DFT results

SiMe3(OEt) adsorbed on bare TiN(100), adsorbed without dissociation, 0.86/nm² by rev-vdW-DF2 → minimum O-Ti distance between adsorbate O and surface Ti 2.45 Å